{"formula": "solution-phase Si–Br scission by HF (halogen-etched silicon model cluster Si(SiH3)3–Br, water as solvent)", "case": "with 6 extra explicit water molecules and 1 M etchant, via an associative route", "xc": "ωB97M-V/C-PCM//B3LYP-D4", "remark": "this method missed its lab check", "ΔG(separated reactants → intermediate adduct) at 25 °C [kJ/mol]": -1.2, "Gibbs free energy of the product complex relative to the separated reactants at 25 °C [kJ/mol]": -17.4}
{"formula": "aqueous cleavage of the Si-O bond of Si-OH at a corner of the cage Si4O6, whose other corners bear H (a cluster model of SiO2) by F⁻", "case": "with 3 extra explicit water molecules and 1 M etchant, via an associative route", "xc": "PBE0-D3(BJ)/SMD//B3LYP-D4", "remark": "this method missed its lab check", "ΔG(separated reactants → intermediate adduct) at 25 °C [kJ/mol]": 3.0, "ΔG‡ of the second TS (Si–O scission with H transfer, 25 °C) measured from the separated reactants [kJ/mol]": 107.3, "Gibbs free energy of the product complex relative to the separated reactants at 25 °C [kJ/mol]": 102.6}
{"formula": "H3PO4-induced splitting of Si(OSiH3)2Cl-OSiH3 (SiO2 model cluster) at its Si–O bond under aqueous conditions", "case": "with 3 extra explicit water molecules and 1 M etchant, via an associative route", "xc": "ωB97M-V/SMD//B3LYP-D4", "remark": "this method missed its lab check", "ΔG(separated reactants → intermediate adduct) at 25 °C [kJ/mol]": 37.4}
{"formula": "Al(OH)2(H2O)–SbH2 + H2O (aqueous Al–Sb cleavage, AlSb cluster model)", "case": "pure-water hydrolysis, 3 explicit water molecules added", "xc": "ωB97M-V/SMD//B3LYP-D4", "remark": "this method missed its lab check; includes the metal's uptake of water; the metal may hold too few waters", "ΔG(INT) vs. separated reactants, bond cleaved and no new non-water ligand on the metal, 25 °C [kJ/mol]": -6.9, "ΔG of TS2 vs. separated reactants (H transfer, 25 °C) [kJ/mol]": 1.6}